At the r2SCAN level, BaSrPbS4 (P21/m, #11) shows a hole mass (harmonic mean over directions) of 0.601 m_e and a median energy of the optical transitions of 5.763 eV.
At the PBEsol level, Hf3Mn2Fe (P4/mmm, #123) shows a lowest optical phonon at the zone centre (negative if imaginary) of 68.92 cm⁻¹.
At the LAK level, a neutral Pb vacancy (site 2 of 3) in MgPb3S3Se (R3m) (32-atom cell, from the pure elements) (remark: doubtful: it includes the strain energy of another functional's geometry) shows a formation energy of 2.37 eV.
At the r2SCAN level, P at the O position (P_O) (site 2 of 3) in KInGe2O6 (C2/c, #15) (1 in every 24 substituted) shows a net spin moment of the cell of 1 μB and a largest spin moment on one atom of 0.440 μB.
At the r2SCAN level, the (110) surface plane of Fe3Co2Ni (P4mm, #99) (film 3.5 angstroms in thickness) shows a density of states within about 0.2 eV of the Fermi level of 0.727 states/eV per atom, a spin polarisation near the Fermi level of -61.32 % and a largest spin moment on one atom of 3.084 μB.
According to HSE06, Ta at the Ga position (Ta_Ga) in 2H-GaAs (1 in every 24 substituted) has a computed widest gap near the Fermi level of 0.891 eV, a computed gap between filled and empty levels of 0.891 eV, a net spin moment of the cell of 2 μB and a largest spin moment on one atom of 1.116 μB. When undoped GaAs (phase not stated) is measured, the band gap is 1.42 eV (300 K, from Varshni fit).
According to r2SCANh, Ga3Al4N7 (R-3m) has a computed widest gap near the Fermi level of 4.086 eV and a computed gap between filled and empty levels of 4.086 eV.
According to mBEEF, Ge at the Si position (Ge_Si) in ZrPdSi (Pnma, #62) (1 in every 8 substituted) (remark: doubtful: it includes the strain energy of another functional's geometry) has a substitution energy of 0.10 eV.
According to PET-MAD-S 1.6 (machine-learned potential), Ba2LiCuAs2 (Amm2, #38) has a volume of 30.2 Å³/atom.
According to WC, MgMnTeSe (Pmm2, #25) has a largest spin moment on one atom of 4.213 μB.
At the PBEsol level, a film, in (100) orientation, of W2Pt4Ni3 (with a thickness of about 8 Å, orientation given in the ordered crystal's own axes) shows a density of states within about 0.2 eV of the Fermi level of 0.859 states/eV per atom.
At the HSE06 level, Pt at the Mn position (Pt_Mn) in Ba3Mn2WO9 (P-3m1, #164) (1 in every 4 substituted) (remark: doubtful: it includes the strain energy of another functional's geometry) shows a substitution energy of 3.56 eV.